Q: What does r2SCAN give for Ti<sub>3</sub>Mo<sub>2</sub>Cu in P4/mmm?
A: The lowest optical phonon frequency at Γ (imaginary shown as negative) is 68.39 cm-1.

Q: What does HSE06 give for Pt<sub>2</sub>AgAu in P2/m (+1% biaxial strain in the (001) plane)?
A: The lowest optical phonon frequency at Γ (imaginary shown as negative) is 69.84 cm-1.